Calculated properties

Formula; Symmetry; System; Theory; Result
L12 Pt3Zr; No. 221; compare: structure; LDA against the same structure; E − E_ref (LDA, ref: lower-energy structure in the trial report) 11 meV/atom
Na2BrCl; No. 166; -; PBE; calculated bandgap 4.2 eV
Tc2SrBaO6; No. 123; -; r²SCAN; compression modulus 186 GPa
W9Fe2Cs3O30; No. 1; -; r²SCAN+U; "shear modulus of elasticity 41 GPa; elastic modulus (E) 109 GPa"
KNaPdTe2; Imm2; -; r²SCAN; enthalpy of formation -0.9 eV atom⁻¹
AuLa2; No. 189; -; r²SCAN; volume per atom 30 Å³/atom
SrSiF6; No. 148; -; r²SCAN; net magnetization 0.0 Bohr magnetons per atom
YCa3Sb3; No. 9; -; r²SCAN+rVV10; volume per atom 29 Å³/atom
Cu2Zr; No. 139; -; r²SCAN; enthalpy of formation -0.1 eV atom⁻¹
VCrLiF6; No. 163; -; r²SCAN; "D_calc 3.91 g cm⁻³; energy above the lowest-energy combination of other phases 15 meV/atom; cohesive energy Ec 4.79 eV atom⁻¹"
TiBaF6; No. 166; -; r²SCAN+U; enthalpy of formation -4.0 eV atom⁻¹
BaSrRh2Sn2; P4/nmm; -; r²SCAN; volume per atom 28 Å³/atom
LiNa5O3; No. 13; -; PBE; net magnetization 0.0 Bohr magnetons per atom
LuTlSe2; No. 166; -; DD-RSH-CAM with spin-orbit coupling; calculated DD-RSH-CAM Eg(min. direct) − Eg(fundamental) 1.11 eV
Sr2Rb2Te2O9; No. 164; -; r²SCANh; volume per atom 15 Å³/atom
BaCd2Sb2; P-3m1; temperature: 300; Boltzmann equation in PET-MAD, on a structure that the potential relaxed and DFT didn't; "Tr(κL)/3 at 300 K (BTE, ML interatomic potential) 2.29 W/(m·K); BTE-calculated κ_latt in the direction of easiest heat flow at 300 K (ML interatomic potential) 2.59 W/(m·K); lowest principal lattice thermal conductivity (LTC) at 300 K from a phonon BTE calculation with a machine learning potential (MLP) 1.67 W/(m·K); highest-to-lowest directional ratio of lattice thermal conductivity κl at 300 K obtained by solving the BTE with a machine learning potential (MLP) 1.55; κL,avg (300 K, isotopically pure, BTE, MLIP) 2.30 W/(m·K); mode-averaged relative phonon linewidth ⟨Γ/ω⟩ (MLFF + BTE, 300 K) 2.8 %"